Calculated properties

Crystal; Space group; System; Theory; Remark; Result
InGa4AlN6; Cm; neutral Ga vacancy (site 2 of 4), 36-atom cell; DFT-LDA; doubtful: the moment doesn't fit the electron count, so bands are partly filled on this k-mesh; "total magnetization of the cell 2.699 μ_B; largest local magnetic moment (spin contribution) 0.405 μ_B"
tetragonal Ti3SiO8; P-4m2, No. 115; N-for-O substitution (NO) (next to 2 Ti), 1/16 substitution; DFT (PBEsol); -; total magnetization of the cell 1 μ_B
zincblende boron arsenide; -; neutral vacant B site (VB), 54-atom supercell; DFT (PBEsol); doubtful; "total magnetization of the cell 0.168 μ_B; largest local magnetic moment (spin contribution) 0.012 μ_B"
MnS; R-3m; Se substituting for S, 1 in 14; PBEsol+U; -; "total magnetization of the cell 0.000 μ_B; largest local magnetic moment (spin contribution) 4.431 μ_B"
rhombohedral BFO; R3c, No. 161; Ge-for-Fe substitution (GeFe), 1/6 substitution; DFT (PBE); doubtful: the moment doesn't fit the electron count, so bands are partly filled on this k-mesh; "total magnetization of the cell 4.186 μ_B; largest local magnetic moment (spin contribution) 3.709 μ_B"
MnIn2O4; Fd-3m; neutral Mn vacancy, 28-atom cell; DFT (PBEsol); doubtful: the moment doesn't fit the electron count, so bands are partly filled on this k-mesh; "total magnetization of the cell 6.341 μ_B; largest local magnetic moment (spin contribution) 4.279 μ_B"
cubic antiperovskite Ba3NBi; -; C-for-N substitution (CN), C doping level: 25%; DFT (PBEsol); doubtful: the moment doesn't fit the electron count, so bands are partly filled on this k-mesh; "total magnetization of the cell 0.853 μ_B; largest local magnetic moment (spin contribution) 0.423 μ_B"
SiGe5N8; Pm; neutral N vacancy (site 3 of 8), 28-atom cell; PBE+D3(BJ); doubtful; "total magnetization of the cell 0.170 μ_B; largest local magnetic moment (spin contribution) 0.042 μ_B"